compound & symmetry & system & theory & remark & result \\
\hline
CrCo3 & - & film, in (0001) orientation,, ~8 Å thick, outermost Co replaced by Ni & PBEsol+DMFT & - & largest lasting moment of a d shell in the paramagnet 2.856 μB; largest instantaneous moment of a d shell 3.348 μB \\
Sn3Si4Ge7 & R3 & neutral Si vacancy (site 1 of 2), 28-atom cell & revTPSS & doubtful & net spin moment of the cell 0.496 μB; largest spin moment on one atom 0.100 μB \\
ZrAuAl2 & P4/mmm, No. 123 & substitutional Pt impurity at the Au site, on 1 of 8 sublattice sites & optB86b-vdW & - & density of states within about 0.4 eV of the Fermi level 0.407 states/eV per atom \\
RhCo8 & I4/mmm, No. 139 & - & PBEsol & - & magnetic moment 1.5 μB per atom \\
A15 V3Pd & Pm-3n & Ru substituting for V, 1 in 24 & r²SCAN & - & lattice constant a 4.781 Å; mean distance from the doped site to its 14 nearest neighbours 2.781 Å; change in volume per atom 0.002 % \\
Ta3TiMo2Pt2 & I4mm, No. 107 & - & r²SCAN & doubtful: the cell and its end members may not have kept one structure & energy of mixing from Ti2MoPt and Ta2MoPt in the P4/mmm structure -15.83 meV/atom \\
GaAlP2(001) slab & P2_1/m, No. 11 & film thickness 19.3 Å & r²SCAN & - & electron affinity 3.9 eV \\
Pd5BiAs & P4/mmm, No. 123 & neutral As antisite on the Bi site, 28-atom cell, μi = μi(pure element) & r²SCAN & - & formation energy 0.3 eV \\